First-principles data

r2SCAN+rVV10 predicts that a (001)-oriented surface of zinc tungstate (ZnWO4) [No. 14] (slab thickness = 7.7 Å) has an E_vac − E_VBM of 7.42 eV.
r²SCAN predicts that Pb2IrCoNb2 [No. 115] has a G_H of 60.54 GPa, an E_VRH of 161.5 GPa, an alloy formation enthalpy from the F-43m parent compounds NbIrPb and NbCoPb of 14.32 meV atom⁻¹, a Poisson's ratio (Hill) of 0.334, a longitudinal wave speed c_L in a polycrystal of 4.480 km s⁻¹ and a polycrystalline shear wave velocity of 2.240 km s⁻¹.